formula	system	method	ionization energy [eV]
Cu2SiS3	(010) film, about 11 Å thick (on the ordered crystal's own axes)	rev-vdW-DF2	4.84